Simulation summary

Formula & Space group & Case & Functional & Calculated bandgap [eV] \\
\hline
Sc$_2$PdSi$_2$ & - & (100) thin film, around 13 Å in thickness, indices relative to the ordered structure's axes, outermost Sc exchanged for Lu & MS1 & 0.00 \\
BaSrSn$_2$O$_4$ & Pmm2, no. 25 & - & DFT (r2SCAN) & 1.38 \\
Ta$_4$Ir & I4/m, no. 87 & - & optB86b-vdW & 0.00 \\
MgBiS2Br & - & (100) film, about 13 Å thick (on the ordered crystal's own axes), with Sb for the outermost Bi & hybrid DFT (HSE06) & 1.98 \\
HfZr$_2$SiC$_4$ & P3m1, no. 156 & (11$\bar{2}$0) surface, 3.4 Å thin film & hybrid DFT (HSE06) & 1.69 \\
avogadrite (KBF$_4$) & Pnma, no. 62 & - & DFT (r2SCAN) & 9.22 \\
NiAgCu$_2$ & I4/mmm, no. 139 & (100) surface, 5.6 Å thin film & hybrid DFT (HSE06) & 0.00 \\
Mo$_3$S$_2$Se$_3$Te & Cm, no. 8 & 2D form, 2-layer-thick film & HISS & 1.07 \\